First-principles data

According to HSE03, neutral antisite Rh on the Cu sublattice (site 1 of 2) in TaRhCu<sub>2</sub> [#119] (36-atom cell) has a density of states within about 0.4 eV of the Fermi energy of 0.398 states/eV per atom.
According to HSE12s, NpTe [#225] has a calculated bandgap energy of 0.0 eV.
According to HISS, the (10-10) surface plane of MgSc<sub>4</sub>PtCu<sub>2</sub> [#166] (6.7 Å film) has a WF of 3.4 eV.
At the r²SCAN level, the neutral As vacancy in Y<sub>5</sub>Ni<sub>2</sub>As [#69] (32-atom cell, from the pure elements) shows a formation energy E<sub>f</sub> of 4.0 eV.